Crystal & Symmetry & Functional & Mean electron mass [m_e] & expt. \\
\hline
HP3-SiS$_2$ & - & r2SCAN+rVV10 & 0.49 & - \\
YSeBr & Pmmn, No. 59 & r2SCAN+rVV10 & 1.02 & - \\
LiHfON & P4/mmm, No. 123 & r2SCAN & 0.10 & - \\
InTe & R-3m, No. 166 & r2SCAN & 0.16 & InTe (tetragonal, I4/mcm): electron mass = 0.09 m_e \\
In$_3$Te$_4$Cl & Cm, No. 8 & r2SCAN+rVV10 & 0.24 & - \\
RbICl$_4$ & C2/c, No. 15 & r2SCAN+rVV10 & 2.58 & - \\
RbBaP & F-43m & r2SCAN+rVV10 & 0.43 & - \\
CsCa$_2$V$_3$O$_{10}$ & P4/mmm, No. 123 & r2SCAN & 0.40 & - \\
MgMnI$_6$ & R3, No. 146 & r2SCAN+rVV10 & 1.27 & - \\
Sr$_4$SnS$_5$ & Imm2, No. 44 & r2SCAN & 0.33 & - \\
KYTe$_2$ & R-3m, No. 166 & r2SCAN & 0.53 & - \\
Na$_3$BN$_2$ & I4/mmm, No. 139 & r2SCAN & 0.44 & - \\